Calculated properties

crystal, space group, functional, result
TlAg2InSe4, "I-4, #82", r²SCAN+rVV10, average net Bader charge per Tl atom 0.75 e; average net Bader charge per Ag atom 0.32 e; average net Bader charge per In atom 1.13 e; average net Bader charge per Se atom -0.63 e
ordered Zr0.5Ti0.5N, "P4/mmm, #123", r2SCAN meta-GGA, average net Bader charge per Zr atom 2.09 e; average net Bader charge per Ti atom 1.75 e; average net Bader charge per N atom -1.92 e
Ca3Ni2O6, "I4/mmm, #139", r²SCAN+U, average net Bader charge per Ca atom 1.59 e; average net Bader charge per Ni atom 1.36 e; average net Bader charge per O atom -1.25 e
Ba3Sb2O, "Pbam, #55", r²SCAN+rVV10, average net Bader charge per Ba atom 1.34 e; average net Bader charge per Sb atom -1.29 e; average net Bader charge per O atom -1.45 e
Fe3Rh3Si2, R3m, r2SCAN meta-GGA, average net Bader charge per Fe atom 0.48 e; average net Bader charge per Rh atom -0.74 e; average net Bader charge per Si atom 0.39 e
Ca2Ag3, R-3m, r2SCAN meta-GGA, average net Bader charge per Ca atom 1.37 e; average net Bader charge per Ag atom -0.92 e
Ba5Ta2O9(O2), C2/c, r2SCAN meta-GGA, average net Bader charge per Ba atom 1.60 e; average net Bader charge per Ta atom 2.90 e; average net Bader charge per O atom -1.25 e
La6As2P3Se, "C2/m, #12", r²SCAN+rVV10, average net Bader charge per La atom 1.68 e; average net Bader charge per As atom -1.70 e; average net Bader charge per P atom -1.77 e; average net Bader charge per Se atom -1.38 e
BaCu2SiSe4, "P3221, #154", r2SCAN meta-GGA, average net Bader charge per Ba atom 1.47 e; average net Bader charge per Cu atom 0.40 e; average net Bader charge per Si atom 2.15 e; average net Bader charge per Se atom -1.10 e
Fr2B12H12, "Fm-3, #202", r2SCAN meta-GGA, average net Bader charge per Fr atom 0.90 e; average net Bader charge per B atom 0.50 e; average net Bader charge per H atom -0.65 e
CrRh3As4, "Pm, #6", r2SCAN meta-GGA, average net Bader charge per Cr atom 0.94 e; average net Bader charge per Rh atom -0.13 e; average net Bader charge per As atom -0.14 e
CaMg6Zn6, "Immm, #71", r2SCAN meta-GGA, average net Bader charge per Ca atom 1.27 e; average net Bader charge per Mg atom 1.34 e; average net Bader charge per Zn atom -1.47 e
C7H10O4S2, "Cc, #9", r²SCAN+rVV10, average net Bader charge per C atom 0.38 e; average net Bader charge per H atom 0.09 e; average net Bader charge per O atom -1.23 e; average net Bader charge per S atom 0.70 e
MgCo4(P2O7)4, "P1, #1", r²SCAN+U, average net Bader charge per Mg atom 1.79 e; average net Bader charge per Co atom 1.88 e; average net Bader charge per P atom 3.88 e; average net Bader charge per O atom -1.44 e
Hf2TiNi4Sb4, I-42m, r2SCAN meta-GGA, average net Bader charge per Hf atom 1.61 e; average net Bader charge per Ti atom 1.42 e; average net Bader charge per Ni atom -0.75 e; average net Bader charge per Sb atom -0.40 e
Hf2ZrCo2Si3, "Cmcm, #63", r2SCAN meta-GGA, average net Bader charge per Hf atom 1.50 e; average net Bader charge per Zr atom 1.42 e; average net Bader charge per Co atom -0.78 e; average net Bader charge per Si atom -0.95 e